Simulation summary

crystal, space group, functional, lattice constant a [angstrom], lattice constant c [angstrom]
γ-SnF2, P4_12_12, PBEsol, 5.049, 8.249